Simulation summary

rVV10 run on VNCl4 (space group P-1), Si substituting for N, 1 in 6 finished: net magnetic moment of the simulation cell (spin only) = 3 μ_B